First-principles data

Within rVV10, SiS in Cmc2<sub>1</sub>, No. 36 (under uniaxial strain of +0.75% in the [100] direction) is found to have an energy relative to the unstrained structure of 0.576 meV atom⁻¹ and a tension-positive uniaxial stress of 1.139 GPa.
Within PBEsol, vacancy-ordered double perovskite K<sub>2</sub>SnCl<sub>6</sub> in Fm-3m, No. 225 (under uniaxial strain of -2.25% in the [110] direction) is found to have an energy relative to the unstrained structure of 1.335 meV atom⁻¹ and a tension-positive uniaxial stress of -0.567 GPa.
Within r2SCAN, In5GaAl2N2P6 in Cm (-1% uniaxial strain along [001]) is found to have an energy relative to the unstrained structure of 0.665 meV atom⁻¹ and a tension-positive uniaxial stress of -0.970 GPa.
Within SevenNet-0 (machine-learned potential), MnFe5CoGe in P2/m (+3% biaxial strain in the (100) plane) is found to have an energy relative to the unstrained structure of 19.95 meV atom⁻¹ and an average in-plane stress (tensile positive) of 8.598 GPa.
Within r2SCAN, HgIn<sub>4</sub>As<sub>4</sub>Se in R3m, No. 160 (+2.25% [0001]/[1-100] shear strain) is found to have an energy relative to the unstrained structure of 0.990 meV atom⁻¹ and a shear stress τ of 0.489 GPa.
Within PET-MAD-S 1.6 (machine-learned potential), CdI3 in C2 (+0.8% biaxial strain in the (100) plane) is found to have an energy relative to the unstrained structure of 0.232 meV atom⁻¹ and an average in-plane stress (tensile positive) of 0.103 GPa.
Within r2SCAN, Cs2RbTl3I6 in C2/m (-3.6% biaxial strain in the (001) plane) is found to have an energy relative to the unstrained structure of 5.053 meV atom⁻¹ and an average in-plane stress (tensile positive) of -0.453 GPa.
Hg4SSe2Te in R3m (+1.5% biaxial strain in the (10-10) plane) was studied in r2SCAN, where its energy relative to the unstrained structure equals 2.427 meV atom⁻¹ and its average in-plane stress (tensile positive) equals 0.917 GPa.